Simulation summary

Q: What does PET-OMat-S (machine-learned potential) give for ZrRuSi2 (P4/mmm)?
A: The lowest Γ-point phonon frequency excluding acoustic modes (imaginary reported as negative) is -91.23 cm⁻¹.

Q: What does PBE give for TiW (Cmmm)?
A: The lowest Γ-point phonon frequency excluding acoustic modes (imaginary reported as negative) is 147.6 cm⁻¹.